The (010) surface of orthorhombic Nb2Co3Cu in Ama2 (4.1 Å thick film) was studied in MACE-MPA-0 (machine-learned potential), where its surface energy per unit area equals 2.15 J m⁻².

orthorhombic VCr2 in Cmcm was studied in OFR2 (remark: doubtful: it includes the strain energy of another functional's geometry), where its ΔHf equals -0.06 eV per atom.

Within hybrid DFT (HSE06), the (110) surface of Mg2NiAg in Fm-3m (11.1 Å film) is found to have a density of states within about 0.2 eV of the Fermi energy of 0.350 states/eV per atom.

orthorhombic In4GaP4As in Imm2 was studied in HSEsol, where its calculated band gap equals 1.15 eV.

Within hybrid DFT (HSE06), a Zr_Hf center (14-fold site) in rhombohedral Hf3Ru4Al in R-3m (sublattice concentration 1/12) is found to have a substitution energy E_sub of 0.19 eV.

A Sn_Mn center (4-fold site) in cubic LaMn7O12 in Im-3 (sublattice concentration 1/14) was studied in hybrid DFT (HSE06) (remark: doubtful: it includes the strain energy of another functional's geometry), where its substitution energy E_sub equals 1.63 eV.

Within mBEEF, an Al_Ge center (next to 2 Ge and 2 Sn) in monoclinic Sn5Ge5Si2 in Pm (sublattice concentration 1/10) (remark: doubtful: it includes the strain energy of another functional's geometry) is found to have a substitution energy E_sub of 0.09 eV.

Within DFT (r2SCAN), a neutral v_Ti center in tetragonal TiTa3 in P4/mmm (supercell of 32 atoms) is found to have an average outward displacement of the defect's nearest neighbors of -0.195 Å and a max. displacement of host atoms of 0.198 Å.

Within vdW-DF-cx, hexagonal Ni3N is found to have a density of states within about 0.4 eV of the Fermi energy of 0.735 states/eV per atom.

A neutral H interstitial in MgScRh4 in F-43m (24-atom cell, from the pure elements) was studied in PET-MAD-S 1.6 (machine-learned potential), where its formation enthalpy equals -0.03 eV.

Within hybrid DFT (HSE06), a neutral v_La center in tetragonal LaScPd6 in P4/mmm (supercell of 32 atoms) is found to have a density of states within about 0.4 eV of the Fermi energy of 0.314 states/eV per atom.

tetragonal Ta2VW3 in P4/mmm was studied in HISS, where its density of states within about 0.4 eV of the Fermi energy equals 0.672 states/eV per atom.

Within DFT-PBEsol, a Mo_Cr center (4-fold site) in tetragonal MgCr5Se8 in I-4m2 (sublattice concentration 1/10) is found to have an a of 7.485 Å, a lattice parameter c of 10.52 Å, a mean dopant–neighbour distance over the 4 closest atoms of 2.455 Å and a ΔV/V (per-atom volumes) of 1.046 %.

hexagonal CaPtGe in P-62m was studied in vdW-DF2 (remark: doubtful: it includes the strain energy of another functional's geometry), where its ΔHf equals -0.81 eV per atom.

scheelite-type UGeO4 was studied in DFT (r2SCAN), where its largest atomic spin magnetic moment equals 1.983 μB.

An Al_Ga center in cubic Ca2AuGa in Fm-3m (sublattice concentration 1/8) was studied in DFT (r2SCAN), where its density of states within about 0.4 eV of the Fermi energy equals 0.546 states/eV per atom.

The (110) surface of tetragonal Sc5CoAg4 in P4/mmm (6.9 Å thick film) was studied in DFT (r2SCAN) (remark: doubtful), where its spin polarization ratio near the Fermi energy equals 17.52 %.

Within DFT (r2SCAN), As substituting for N (site 4 of 4) in Ga3AlN4 in R3m (1 in 16) is found to have an a of 3.217 Å, a lattice parameter c of 31.45 Å, a mean dopant–neighbour distance over the 4 closest atoms of 2.222 Å and a ΔV/V (per-atom volumes) of 5.465 %.

Within hybrid DFT (HSE06), a neutral Nb_Ti center in trigonal TiSi2NbC4 in P3m1 (supercell of 32 atoms) is found to have a density of states within about 0.4 eV of the Fermi energy of 0.235 states/eV per atom.

Ba2MoW5Se6 in Pm was studied in DFT-PBEsol, where its mixing enthalpy with respect to P63/m BaMo3Se3 and P63/m BaW3Se3 equals -1.072 meV per atom.

The (10-10) surface of LaIrSb in P-62m (19.4 Å film) was studied in DFT-PBEsol, where its work function equals 2.81 eV.

A Pb_Si center in trigonal Fe2Si in P-3m1 (sublattice concentration 1/12) was studied in hybrid DFT (HSE06), where its density of states within about 0.4 eV of the Fermi energy equals 0.378 states/eV per atom, its spin polarization ratio near the Fermi energy equals -47.75 %, its M_tot per cell equals 57.84 μB and its largest atomic spin magnetic moment equals 3.042 μB.

A neutral v_Rh center (8-fold site) in tetragonal Rh3CuAl2 in P4/mmm (supercell of 24 atoms) was studied in DFT-PBEsol, where its density of states within about 0.4 eV of the Fermi energy equals 0.520 states/eV per atom.

Within rMS-RPBEl, the (010) surface of HgSnS in P21/m (9.9 Å film) is found to have an electron affinity of 3.86 eV.